DFT results

* WRhAl (space group P3₁12, #151): r2SCAN meta-GGA D(E) averaged from about 0.2 eV below to about 0.2 eV above E_F 0.533 states/eV per atom
* MgHfCu2 (space group P4/mmm): SCAN D(E) averaged from about 0.2 eV below to about 0.2 eV above E_F 0.601 states/eV per atom, mean magnitude of the group velocity on the Fermi surface 4.775 10⁵ m/s
* B2 CoHf (space group Pm3̄m, #221): HISS (remark: not the ground state) D(E) averaged from about 0.2 eV below to about 0.2 eV above E_F 0.226 states/eV per atom, spin polarization near the Fermi level 83.80 %, maximum spin magnetic moment on a single atom 1.737 μB
* MgPt₅ (space group Cmmm, #65), +1.5% uniaxial strain along [100]: HSE06 hybrid DFT D(E) averaged from about 0.2 eV below to about 0.2 eV above E_F 0.508 states/eV per atom, energy relative to the unstrained structure 2.072 meV per atom, uniaxial normal stress (compression negative) 2.786 GPa
* Ni₃Al₂Si (space group P4/mmm, #123): r2SCAN meta-GGA D(E) averaged from about 0.2 eV below to about 0.2 eV above E_F 0.321 states/eV per atom
* SnSiGe₂ (space group Fmm2, #42), +4.5% biaxial strain in the (010) plane: DFT (PBEsol) D(E) averaged from about 0.2 eV below to about 0.2 eV above E_F 0.108 states/eV per atom, energy relative to the unstrained structure 29.49 meV per atom, mean in-plane stress (negative in compression) 3.836 GPa
* CaF2-type PtAl₂, +2.4% uniaxial strain along [111]: rVV10+SOC D(E) averaged from about 0.2 eV below to about 0.2 eV above E_F 0.413 states/eV per atom, mean magnitude of the group velocity on the Fermi surface 9.138 10⁵ m/s, energy relative to the unstrained structure 3.488 meV per atom, uniaxial normal stress (compression negative) 2.543 GPa
* LaPd₂Au (space group P4/mmm, #123): r2SCAN+D3(BJ)-ATM+SOC D(E) averaged from about 0.2 eV below to about 0.2 eV above E_F 0.229 states/eV per atom, mean magnitude of the group velocity on the Fermi surface 5.959 10⁵ m/s
* D019 Fe₃Sn (space group P6₃/mmc, #194), +1% uniaxial strain along [1-100], other dimensions held: r2SCAN meta-GGA D(E) averaged from about 0.2 eV below to about 0.2 eV above E_F 0.534 states/eV per atom, spin polarization near the Fermi level -32.40 %, maximum spin magnetic moment on a single atom 2.808 μB; vs experiment: unstrained Fe3Sn (D0_19, P63/mmc): ordered moment 2.27 μB (for Fe, 77 K)
* Nb₂Pt (space group I4/mcm, #140), at 12 GPa: TASK D(E) averaged from about 0.2 eV below to about 0.2 eV above E_F 0.812 states/eV per atom
* TaRhNi₂ (space group I4/mmm, #139): rMS-RPBEl (remark: doubtful: the average over energy may be far from the value at the Fermi level itself, and can even change the other way) D(E) averaged from about 0.2 eV below to about 0.2 eV above E_F 0.837 states/eV per atom
* Mg5Ti3 (space group I4/mmm): HISS D(E) averaged from about 0.2 eV below to about 0.2 eV above E_F 0.743 states/eV per atom